{"compound": "near-interface oxygen interstitial in SiO2/4H-SiC(1-100)", "system": "d = 0.0 Å into 4H-SiC (interface 2), q = +1: 1 C + 1 Si bonded, q = -2: 2 Si bonded", "method": "DFT-r2SCAN", "remark": "one site in one model; one charge is only metastable; the same calculation in HSE06 missed its lab check", "thermodynamic transition level ε(+1/0) relative to the 4H-SiC valence band maximum [eV]": -0.17}